Computed values

tungsten silicide [Immm, #71], with the lattice vectors of TiSi2 by SevenNet-l3i5 (machine-learned potential) -> lowest q = 0 optical phonon frequency ν_opt (minus sign if imaginary) 188.6 cm⁻¹
CdHgS2 [P3m1, #156], (10-10) biaxial strain, ε = +2.4% by DFT-r2SCAN -> lowest q = 0 optical phonon frequency ν_opt (minus sign if imaginary) 30.92 cm⁻¹
3R-MoSSe, (0001) biaxial strain, ε = -3% by optB88-vdW -> lowest q = 0 optical phonon frequency ν_opt (minus sign if imaginary) 201.1 cm⁻¹
In4SSe3 [P3m1, #156] by PET-OMAD-S+D3(BJ) (machine-learned potential) -> lowest q = 0 optical phonon frequency ν_opt (minus sign if imaginary) 25.02 cm⁻¹
TaW3 [Pm-3n] by DFT-PBEsol -> lowest q = 0 optical phonon frequency ν_opt (minus sign if imaginary) 94.75 cm⁻¹
Al4As3P [P-4m2, #115] by PET-MAD-S 1.6 (machine-learned potential) -> lowest q = 0 optical phonon frequency ν_opt (minus sign if imaginary) 87.05 cm⁻¹
CdI3K [Pm-3m, #221] by DFT-PBEsol -> lowest q = 0 optical phonon frequency ν_opt (minus sign if imaginary) -37.07 cm⁻¹
HfSSe [C2/m, #12], P = 4.5 GPa by PBE+D3(BJ) -> lowest q = 0 optical phonon frequency ν_opt (minus sign if imaginary) 60.59 cm⁻¹
BiCuOSe [P4/nmm, #129], (110) biaxial strain, ε = -2% by DFT-PBEsol -> lowest q = 0 optical phonon frequency ν_opt (minus sign if imaginary) 51.75 cm⁻¹
greenockite (cadmium(II) sulfide) by DFT-PBE -> lowest q = 0 optical phonon frequency ν_opt (minus sign if imaginary) 41.20 cm⁻¹
HgSTeZn [P-4m2, #115] by PBE+D3(BJ) -> lowest q = 0 optical phonon frequency ν_opt (minus sign if imaginary) -156.8 cm⁻¹
TaNb6C7 [P-6m2] by PET-MAD-S 1.6 (machine-learned potential) -> lowest q = 0 optical phonon frequency ν_opt (minus sign if imaginary) 23.71 cm⁻¹
bismuth oxyselenide [I4/mmm, #139], uniaxially strained by -3% along [001] by DFT-PBEsol -> lowest q = 0 optical phonon frequency ν_opt (minus sign if imaginary) 58.04 cm⁻¹
Al2Ga2N3Sb [Pm, #6] by DFT-r2SCAN -> lowest q = 0 optical phonon frequency ν_opt (minus sign if imaginary) 78.73 cm⁻¹
hexagonal gadolinium(III) oxide [P-3m1, #164] by PET-OMat-S (machine-learned potential) -> lowest q = 0 optical phonon frequency ν_opt (minus sign if imaginary) 97.96 cm⁻¹
Si5Sn2 [Imma, #74] by PET-OMat-S (machine-learned potential) -> lowest q = 0 optical phonon frequency ν_opt (minus sign if imaginary) 11.45 cm⁻¹